Calculated properties

compound; space group; system; method; largest local d moment surviving at long times in the paramagnet [μB]; largest equal-time local magnetic moment of any d shell [μB]; quasiparticle mass enhancement
Ni3In; Pm-3m; (311) surface, 4.4 Å film; PBEsol+DMFT; 0.408; 1.018; 2.262